Simulation summary

Task: estimate the DFT-PBEsol result for Sc substituting for V (site 2 of 2) in WV2IrO8 (Imm2) (1 in 6).
Answer: substitution energy -2.31 eV

Q: What does vdW-DF2 give for magnesium on the zinc site (8-fold site) in Zn4AgAu5 (P4/mmm) (on 1 of 16 sublattice sites) (remark: doubtful: it includes the strain energy of another functional's geometry)?
A: The substitution energy is -1.39 eV.

Q: What does DFT-PBEsol give for platinum on the cobalt site (next to 1 Co, 2 Fe, 7 Ni and 2 Pd) in Ni9PdCo3Fe3 (Pm) (on 1 of 6 sublattice sites)?
A: The substitution energy is -0.28 eV.

Task: estimate the DFT-r2SCAN result for iron on the palladium site in GaNiPd (P4/nmm) (on 1 of 8 sublattice sites) (remark: doubtful).
Answer: substitution energy 1.22 eV

Q: What does DFT-PBEsol give for bromine on the sulfur site in ordered HgS0.5Te0.5 (I-42d) (on 1 of 8 sublattice sites)?
A: The substitution energy is -0.15 eV.

Task: estimate the SCAN result for antimony on the germanium site (site 9 of 11) in SnGe11 (P1) (on 1 of 33 sublattice sites) (remark: doubtful: it includes the strain energy of another functional's geometry).
Answer: substitution energy 0.76 eV

Task: estimate the DFT-r2SCAN result for Zn substituting for Cu in Zr3PdCu2Al3 (P-62m) (1 in 12).
Answer: substitution energy -0.24 eV

Q: What does DFT-PBEsol give for P substituting for C in Sc5C (R-3m) (1 in 4)?
A: The substitution energy is -0.69 eV.